HgZn3S3Se [P3m1, trigonal]
functional: DD-RSH-CAM
computed E_gap: 2.33 eV

Ti4ZnInO2 [P-6m2, hexagonal]
functional: HSE06
remark: without LO-TO splitting
highest phonon wavenumber at q = 0 (without LO–TO splitting): 474 cm⁻¹

Ba2NiCuAs2 [P-6m2, hexagonal]
functional: optB86b-vdW
remark: doubtful: it includes the strain energy of another functional's geometry
formation energy from the elements: -0.79 eV/atom

SrCuLaSe3 [P2_1/m, monoclinic]
functional: PET-OMAD-S+D3(BJ) (machine-learned potential)
wavenumber of the lowest-lying optical phonon at the Brillouin zone centre (negative if imaginary): 40.18 cm⁻¹
lattice thermal conductivity at 300 K, averaged over x, y and z: 1.435 W/mK
orientation-averaged phonon thermal conductivity at 300 K for isotopically pure material: 1.443 W/mK

SrSn4Se5 [Immm, orthorhombic]
functional: OFR2
remark: doubtful: the gap is so narrow that the bands may be inverted
electron effective mass: 0.15 m0

Ti2MoPd [P4/mmm]
functional: HSE06
V/N: 15.6 A^3/atom

PtCu3 [Pm-3m, cubic]
functional: r2SCAN
electron-phonon resistivity at 300 K: 3.2 μΩ·cm
experimental value: resistivity = 2.7 μΩ cm (ordered L1_2, 298 K, phonon part only, residual resistivity subtracted)

SrPbHg2O2S2 [P3m1, trigonal]
functional: mBEEF
remark: doubtful
reciprocal of the direction-averaged inverse hole effective mass: 0.754 m0